Simulation summary

Calculations on interstitial N in monoclinic ZrO2 (P21/c) (charge +2, spin 1/2, about C1 symmetry, nucleus: O with 3 Zr at 2.04 to 2.15 Å, 2.56 Å from the atom with the most spin) with r2SCAN on HSE06 geometries yield a ¹⁷O quadrupole coupling constant of -0.69 MHz and an atomic spin population (Voronoi partitioning) of 0.010 electrons.
Calculations on the complex formed by an Al vacancy and a C substitutional on Al (VAl–CAl) in alpha-aluminium oxide (charge 0, spin 1, about C1 symmetry, nucleus: O with 4 Al at 1.85 to 2.07 Å, 2.45 Å from the atom with the most spin) with PBEsol on HSE06 geometries (remark: the ground state is unsure; the sign means little, as η is near 1) yield a ¹⁷O quadrupole coupling constant of 0.60 MHz.
With r2SCAN on HSE06 geometries, we obtain for C on O's site in beta-Ga2O3 (C2/m) (charge +3, spin 1/2, on the O site with 3 Ga at a mean 1.91 Å, about C1 symmetry, nucleus: O with 1 C at 1.40 Å and 2 Ga at 1.95 to 2.04 Å, 1.4 Å from the atom with the most spin) (remark: this charge is never the stable one) a ¹⁷O quadrupole coupling constant of 8.16 MHz and an atomic spin population (Voronoi partitioning) of 0.092 electrons.
Calculations on the complex formed by a Ge substitutional on Si and a Ge substitutional on Si (GeSi–GeSi) in α-quartz silicon(IV) oxide (P3$_{2}$21) (charge -1, spin 1/2, about C1 symmetry, nucleus: O with 2 Ge at 1.72 to 1.92 Å, 1.92 Å from the atom with the most spin) with DD-PBE0 on HSE06 geometries (remark: this charge is never the stable one; the sign means little, as η is near 1) yield a ¹⁷O quadrupole coupling constant of 6.07 MHz.